When the etch step (*Ge)2SiF2 + HF(g) → (*Ge)SiF3 + *GeH (HF breaking the Si-Ge back bond; once the site has reacted with 1 F2; Ge in place of three of the site's Si neighbours) on Si(100)-(2×1):F with one F on each dimer atom (1.18 nm² cell) is calculated with RPBE//r²SCAN+rVV10 (remark: r2SCAN+rVV10 missed its lab check on barriers), the activation energy from the adsorbed state is 1.22 eV, the E_TS relative to the separated reactants is 1.30 eV, the activation energy of the reverse reaction is 1.87 eV and the max_(i<j) (E_j − E_i) along the reaction path is 1.30 eV.

When the reaction C5H15N2OSi* + H* → C5H16N2OSi at a full inhibitor layer of tris(dimethylamino)(methyl)silane (bound by SiMe(NMe2)3 + H* → SiC5H15N2* + C2H7N; 0.7 per nm²) on methylated a-SiO2 slab modeling SiOCH, bearing 2.8 Si-CH3 groups and 1.4 OH groups per nm² (1.45 nm² cell) is calculated with ωB97M-V//r²SCAN+rVV10 (remark: r2SCAN+rVV10 missed its lab check on layers' densities and losses; a higher saddle may lie on the way; from a constrained structure, not a true saddle; one patch of a glass that a learned potential made; the saddle may be that of another motion; the slab may have a lower form), the activation barrier is 6.04 eV.